DFT results

[transition-state theory on HSE06-D3(BJ)//r²SCAN+rVV10] NH₂/OH/NH-terminated amorphous Si₂N₂O (1.7, 3.4 and 3.4 groups/nm², respectively), reaction OH* + aniline → NHPh* + H2O, A = 1.18 nm², P = 10 Pa (remark: r2SCAN+rVV10 missed its lab check on sticking probabilities; its edge-sharing tetrahedra may be unusually reactive; one patch of a glass that a learned potential made; the slab has a lower form; with estimated vibrations): log10 of the net rate per site in s⁻¹ at 150 °C, for this reaction in the absence of competing ones = -11.1, log10 of the net rate per site in s⁻¹ at 250 °C, for this reaction in the absence of competing ones = -9.1, log10 of the net rate per site in s⁻¹ at 350 °C, for this reaction in the absence of competing ones = -7.8, log10 of the net rate per site in s⁻¹ at 450 °C, for this reaction in the absence of competing ones = -6.8
[transition-state theory on rev-vdW-DF2//r²SCAN+rVV10] bare Ru(0001) surface, reaction [C2H5S]* + HfCl4 → Cl* + [C2H5S]HfCl3 at a full inhibitor layer of diethyl sulfide (bound by Et2S → C2H5S* + C2H5*; 2.5 per nm²), A = 1.57 nm², P = 10 Pa (remark: not checked against measurements; from a constrained structure, not a true saddle; the products lie above the transition state; the separated products may be too high; with estimated vibrations): log10 of the net rate per site in s⁻¹ at 150 °C, for this reaction in the absence of competing ones = -10.5, log10 of the net rate per site in s⁻¹ at 250 °C, for this reaction in the absence of competing ones = -6.7, log10 of the net rate per site in s⁻¹ at 350 °C, for this reaction in the absence of competing ones = -5.6